{"formula": "Co2Ni3Si10", "sg": "I4/mmm, No. 139", "case": "Ge_Si defect (site 1 of 3), 10% Ge", "xc": "LDA", "density of states within about 0.4 eV of the Fermi level [states/eV per atom]": 0.195}
{"formula": "B4MnNbTa", "sg": "Imm2, No. 44", "xc": "r²SCAN", "density of states within about 0.4 eV of the Fermi level [states/eV per atom]": 0.244, "spin polarisation near the Fermi level [%]": -6.88, "largest spin moment on one atom [μB]": 2.735}
{"formula": "AuPd12Sn3", "sg": "P4/mmm, No. 123", "case": "Co_Pd defect (site 2 of 5), 1 in 24", "xc": "PBEsol", "density of states within about 0.4 eV of the Fermi level [states/eV per atom]": 0.768, "spin polarisation near the Fermi level [%]": -13.02, "net spin moment of the cell [μB]": 2.066, "largest spin moment on one atom [μB]": 1.640}
{"formula": "Ti2Ru", "sg": "P4/mmm", "case": "neutral Ti vacancy (13-fold site), 24-atom cell", "xc": "r²SCAN", "density of states within about 0.4 eV of the Fermi level [states/eV per atom]": 0.709}
{"formula": "RuO3 (ruthenium trioxide)", "sg": "P6_322, No. 182", "case": "P_O defect, 1 in 18", "xc": "OFR2", "density of states within about 0.4 eV of the Fermi level [states/eV per atom]": 0.500}
{"formula": "CoNi2Ga", "sg": "P4/mmm", "xc": "PBEsol", "density of states within about 0.4 eV of the Fermi level [states/eV per atom]": 1.175, "spin polarisation near the Fermi level [%]": -54.38, "largest spin moment on one atom [μB]": 1.198, "magnetocrystalline anisotropy (positive for an easy axis) [meV/atom]": 0.084, "magnetocrystalline anisotropy per volume (positive for an easy axis) [MJ/m³]": 1.222, "orbital moment of the most magnetic element [μB]": 0.084}
{"formula": "CoGeTa", "sg": "Pnma, No. 62", "xc": "PBEsol", "density of states within about 0.4 eV of the Fermi level [states/eV per atom]": 0.527}
{"formula": "WTi7Si5Ge3", "sg": "Pm", "case": "neutral Ti vacancy (site 6 of 7), 32-atom cell", "xc": "r²SCAN", "density of states within about 0.4 eV of the Fermi level [states/eV per atom]": 0.582}
{"formula": "RhSc3", "sg": "Pnma, No. 62", "case": "Ti_Sc defect (12-fold site), 1 in 24", "xc": "PBEsol", "density of states within about 0.4 eV of the Fermi level [states/eV per atom]": 1.027}
{"formula": "α-NbPd3", "case": "Ta_Nb defect, 1 in 9", "xc": "HSE12s", "density of states within about 0.4 eV of the Fermi level [states/eV per atom]": 0.364}
{"formula": "Fe2Ni5Pt", "sg": "R3m, No. 160", "xc": "PBEsol", "density of states within about 0.4 eV of the Fermi level [states/eV per atom]": 1.235, "spin polarisation near the Fermi level [%]": -50.72, "largest spin moment on one atom [μB]": 2.689}
{"formula": "B1 uranium arsenide", "xc": "PBEsol", "density of states within about 0.4 eV of the Fermi level [states/eV per atom]": 2.850, "spin polarisation near the Fermi level [%]": 71.46, "largest spin moment on one atom [μB]": 1.865, "experiment": "ordered moment = 2.2 μB (for U)"}
{"formula": "O2PbZr2", "sg": "I4/mmm, No. 139", "xc": "WC", "density of states within about 0.4 eV of the Fermi level [states/eV per atom]": 0.469}
{"formula": "La5Sb3Br", "sg": "P63/mcm", "xc": "PBEsol", "density of states within about 0.4 eV of the Fermi level [states/eV per atom]": 0.757}
{"formula": "AlAu5Cu4", "sg": "P4/mmm, No. 123", "case": "Au_Cu^{×} defect (next to 1 Al, 8 Au and 5 Cu), 40-atom cell", "xc": "PBEsol", "density of states within about 0.4 eV of the Fermi level [states/eV per atom]": 0.291}
{"formula": "Al3CuHf3Ir2", "sg": "P31m, No. 157", "case": "In_Ir defect, 1 in 6", "xc": "r²SCAN", "density of states within about 0.4 eV of the Fermi level [states/eV per atom]": 0.359}
{"formula": "YZnGa5", "sg": "P4/mmm", "xc": "optPBE-vdW", "density of states within about 0.4 eV of the Fermi level [states/eV per atom]": 0.352}
{"formula": "Ag4SrZn", "sg": "P-6m2, No. 187", "case": "Cu_Ag defect (8-fold site), 1 in 24", "xc": "PBEsol", "density of states within about 0.4 eV of the Fermi level [states/eV per atom]": 0.403}
{"formula": "AgCu2O4", "sg": "C2/c", "case": "F substituting for O, 1 in 16", "xc": "LDA", "density of states within about 0.4 eV of the Fermi level [states/eV per atom]": 0.456}
{"formula": "Ge2PdTi2", "sg": "P4/mbm, No. 127", "case": "Pb_Ge defect, 12.5% Pb", "xc": "r²SCAN", "density of states within about 0.4 eV of the Fermi level [states/eV per atom]": 0.685}
{"formula": "Nb4Pt", "sg": "Fmmm", "case": "neutral Pt-on-Nb antisite (next to 10 Nb and 4 Pt), 35-atom cell", "xc": "rev-vdW-DF2", "density of states within about 0.4 eV of the Fermi level [states/eV per atom]": 0.946}
{"formula": "Ga3LaMg4", "sg": "P4/mmm, No. 123", "case": "Va_Ga^{×} defect (9-fold site), 32-atom cell", "xc": "PBEsol", "density of states within about 0.4 eV of the Fermi level [states/eV per atom]": 0.413}
{"formula": "Cu2GeTe3 (copper germanium telluride)", "sg": "Imm2, No. 44", "case": "Cd_Cu defect, 25% Cd", "xc": "r2SCAN+D3(BJ)-ATM+SOC", "density of states within about 0.4 eV of the Fermi level [states/eV per atom]": 0.187}
{"formula": "Cu2Si", "sg": "P4/nmm", "xc": "r²SCAN", "density of states within about 0.4 eV of the Fermi level [states/eV per atom]": 0.306}
{"formula": "CuNi4Zr", "sg": "F-43m, No. 216", "case": "Cu_Zr^{×} defect, 24-atom cell", "xc": "HSE06", "density of states within about 0.4 eV of the Fermi level [states/eV per atom]": 0.542}
{"formula": "AlPd9Zr2", "sg": "P4/mmm, No. 123", "case": "Al_Zr^{×} defect, 24-atom cell", "xc": "BEEF-vdW", "density of states within about 0.4 eV of the Fermi level [states/eV per atom]": 0.443}
{"formula": "Sc2MnRh5B2", "sg": "P4/mbm", "xc": "r²SCAN", "remark": "not the ground state", "density of states within about 0.4 eV of the Fermi level [states/eV per atom]": 0.361, "spin polarisation near the Fermi level [%]": 25.90, "largest spin moment on one atom [μB]": 3.964}
{"formula": "PtAuAl4", "sg": "P4/mmm", "xc": "WC", "density of states within about 0.4 eV of the Fermi level [states/eV per atom]": 0.360}
{"formula": "θ-Al2Cu", "sg": "I4/mcm", "case": "Ir substituting for Cu, 12.5% Ir", "xc": "r²SCAN", "density of states within about 0.4 eV of the Fermi level [states/eV per atom]": 0.329}
{"formula": "Al4C5Ta2", "sg": "C2/m, No. 12", "case": "Va_C^{×} defect (next to 4 Al), 33-atom cell", "xc": "PBEsol", "density of states within about 0.4 eV of the Fermi level [states/eV per atom]": 0.138}
{"formula": "AgPt3Sn4Sr2", "sg": "P-4m2, No. 115", "case": "Va_Sr^{×} defect, 30-atom cell", "xc": "HISS", "density of states within about 0.4 eV of the Fermi level [states/eV per atom]": 0.384}
{"formula": "ordered Hf0.5Zr0.5C", "sg": "P-3m1, No. 164", "case": "Zr_i^{×} defect, 36-atom cell", "xc": "PBEsol", "density of states within about 0.4 eV of the Fermi level [states/eV per atom]": 0.215}